Calculated properties

With PBEsol ΔSCF on HSE06 geometries, we obtain for a Si atom (bonded to 3 Si at 2.37 to 2.43 Å; 3.6 Å from the defect's centre; 9.3 Å into the Si from the other interface) at a Si vacancy (charge -2; 9.3 Å into the Si from the interface) in a stack of Si3N4 on Si(001) (remark: atoms' shifts narrowly missed their lab check; one small model of the interface; the frozen core made Si's shifts 12% too large in test molecules) a final-state component of the Si 2p CLS vs. the same atom in the defect-free cell of -0.21 eV.

With r²SCAN+rVV10, we obtain for an F atom (bonded to B, and to Hf of the surface; one of 2 alike) of intact adsorbed BF3 on fluorine-terminated m-HfO2(001) with a bridging F density of 7.6 nm⁻² (θ = 0.95 nm⁻²) (remark: one of several forms of this termination; the surface is metastable, as it has a lower form) a fluorine–boron bond length of 1.43 Å, a F–Hf bond length to the surface of 2.30 Å and a vertical position with respect to the top non-H surface atom prior to adsorption of 0.8 Å.

With rev-vdW-DF2, we obtain for Me-amd loss from adsorbed Al(Me-amd)(C2H5)2 on Al-terminated Ni2Al3(10-11), giving adsorbed Al(C2H5)2 and adsorbed Me-amd (Me-amd: N,N'-dimethylacetamidinate) (remark: this method puts whole depositions too far uphill) a ΔEr (each adsorbed species calculated separately) of -0.20 eV.

With RPBE, we obtain for the fcc Ir(111) / 7 atomic planes of N-terminated rock-salt TaN(111) / fcc Ir(111) junction (listed from the bottom up, matched at 4:3:4 surface cells, strained by up to 0.7%, each crystal's close-packed rows turned from the last one's by 30° then 30°, the two leads aligned) (remark: the same calculation in r2SCAN missed its lab check; an idealized interface; a layer is distorted or partly rebuilt; counted to the lower form of the bare face) a work of adhesion per unit area between the lower iridium crystal and TaN of 1.74 J/m² and a thermodynamic work of adhesion, upper iridium on TaN of 1.74 J/m².

With harmonic transition-state theory on RPBE//rev-vdW-DF2, we obtain for Si3H8(ads) → SiH3SiHSiH3(ads) + H(ads) on Si-terminated PtSi(011), axes b < a < c, at an Si precoverage of 15.8 nm⁻² (1.58 nm² surface supercell) (remark: the surface itself rearranges; the search may have missed a lower arrangement of the layer) a log10 γ at 300 °C, γ = reaction probability per gas-surface collision of -13.3.

With GGA-PBEsol, we obtain for zinc blende AlN with In on 16.7% of the cation sites and La on 16.7% of the cation sites (stress-free, one quasi-random Al32In8La8N48 cell) (remark: not checked against measurements; sensitive to the k-mesh or electronic state) a ΔE relative to wurtzite of 30.3 meV per formula unit.

With r²SCAN+rVV10, we obtain for ruthenium (10-10) surface, bare before adsorption, with 13.1 × 10¹⁴ H atoms/cm² adsorbed (surface unit cell of 0.92 nm²) (remark: from a provisional projection; r2SCAN+rVV10's magnetism here may be an artefact) an average H–Ru ICOHP of added H bonded to 3 Ru of -1.52 eV and an ICOBI bond index of the H–Ru bonds, averaged over added H with Ru coordination number 3 of 0.22.

With DD-PBE0 on HSE06 geometries, we obtain for the Co(Al) defect in wurtzite aluminium nitride (charge -1, spin 3/2, about C3v symmetry, nucleus: Al with 4 N at 1.84 to 1.91 Å, 3.06 Å from the atom with the most spin, mean of 3 alike) a ²⁷Al CQ of -4.73 MHz and a ∫(ρ↑ − ρ↓) dV over the atom's Voronoi cell of 0.004 electrons.

With RPBE on r²SCAN+rVV10 geometries, we obtain for 1T-HfS2 monolayer, free-standing, with one top-side S point vacancy and one Pb atom (remark: not checked against measurements) an Ea for penetration of the sheet from above, from the landing site of 4.72 eV and an Ea for penetration of the sheet from below, from the landing site of 3.52 eV.

With PBEsol in Quantum ESPRESSO on r²SCAN+rVV10 geometries, we obtain for a LaNiO3/t-BaTiO3 (P4mm)/LaNiO3 (001) junction with LaO-terminated electrodes at zero bias (short circuit) (abrupt interfaces, cubic-phase perovskite LaNiO3 strained to match a single-domain, TiO2-terminated film of 17 cation planes) (remark: the same calculation in HSE06 missed its lab check; carriers spilled into the film in r2SCAN+rVV10, so barriers and fields reflect a pinned band edge, not the interface; electrons in the film probably pin an interface's barrier) an electron SBH at the interface on the tail side of the polarization vector of 0.48 eV, an electron injection barrier at the electrode to which the polarization points of -0.38 eV, a hole injection barrier at the electrode from which the polarization points away of 1.32 eV and a hole barrier Φh at the interface with positive bound polarization charge of 2.19 eV.

Calculations on diamond (Fd-3m) with B on 3.12% of the C sites (5.5×10²¹ cm⁻³) (periodic array of neutral dopants, at the undoped r2SCAN lattice) with r²SCAN (remark: not checked against measurements) yield a calculated lattice-strain component of ΔEg upon doping of -0.022 eV.

With HSE, we obtain for the Cu(La) defect in hexagonal lanthanum sesquioxide (total spin moment of 1 μB in the +1 charge state and 0 μB in the 0 charge state) (remark: it has rearranged away from the named sites; the same atoms are lower as another defect; from an extrapolated curve; such values missed their lab check) an E(q = +1, Req of q = 0) − E(q = +1, Req of q = +1) of 0.95 eV and an electron–phonon coupling strength (Huang–Rhys factor) in charge state +1, from the geometry of charge state 0 of 36.